According to PBEsol, the (110) surface of HfNb2CN2 [I4mm] (11.1 Å film) has a density of states within about 0.2 eV of the Fermi level of 0.277 states/eV per atom.
According to HSE03, the (10-10) face of Pt2Nb3Ta3 [#155] (d_slab = 6.3 Å) has a density of states within about 0.2 eV of the Fermi level of 0.815 states/eV per atom.
According to HSE06, the (110) face of InY5Se4 [#87] (d_slab = 12.9 Å) has a density of states within about 0.2 eV of the Fermi level of 0.318 states/eV per atom.
According to r2SCAN+SOC, the (010) surface of ZrTi3N2 [Amm2] (10.4 Å film) has a density of states within about 0.2 eV of the Fermi level of 0.686 states/eV per atom.
At the HSEsol+SOC level, the (110) face of Rh3NbTi2 [#123] (d_slab = 8.2 Å) shows a density of states within about 0.2 eV of the Fermi level of 0.596 states/eV per atom.
According to PBEsol, Fe6Co2N [I4/mmm] has a density of states within about 0.2 eV of the Fermi level of 0.925 states/eV per atom, a spin polarisation near the Fermi level of -35.50 %, a shear modulus (Hill average) of 92.82 GPa, a Young's modulus (Hill average) of 240.9 GPa, an elastic constant C11 of 259.9 GPa and an elastic constant C12 of 127.8 GPa.
At the r2SCAN+SOC level, In2CuPd3 [#123] shows a density of states within about 0.2 eV of the Fermi level of 0.367 states/eV per atom.
According to vdW-DF3-opt2, MoGeSi [#129] has a density of states within about 0.2 eV of the Fermi level of 0.135 states/eV per atom.
According to HSE06, the (101) face of Cu5Au4Ni [#123] (d_slab = 11.0 Å) (remark: doubtful) has a density of states within about 0.2 eV of the Fermi level of 0.316 states/eV per atom.
According to OFR2, the (11-20) face of InAuZr [#194] (d_slab = 9.6 Å) has a density of states within about 0.2 eV of the Fermi level of 0.597 states/eV per atom.
At the r2SCAN+SOC level, the (100) face of Hf5CN4 [#12] (d_slab = 4.6 Å) (remark: doubtful) shows a density of states within about 0.2 eV of the Fermi level of 0.387 states/eV per atom.
According to WC, the (110) face of Ca2SrBa3 [#123] (d_slab = 6.6 Å) has a density of states within about 0.2 eV of the Fermi level of 1.056 states/eV per atom.
At the optB88-vdW level, a (11-20)-oriented film of AlSr (~9 Å thick, outermost Al replaced by Ga) shows a density of states within about 0.2 eV of the Fermi level of 1.005 states/eV per atom.
At the LDA level, the (100) face of Sn2Sc2Mg [#127] (d_slab = 11.1 Å) shows a density of states within about 0.2 eV of the Fermi level of 0.630 states/eV per atom.
At the PBEsol level, a (110)-oriented film of Hf4C3N (around 11 Å thick, {100} surface in the parent cubic setting) shows a density of states within about 0.2 eV of the Fermi level of 0.163 states/eV per atom.
According to r2SCAN+SOC, TiPo [P63/mmc] has a density of states within about 0.2 eV of the Fermi level of 0.772 states/eV per atom and a mean Fermi velocity of 1.955 10⁵ m/s.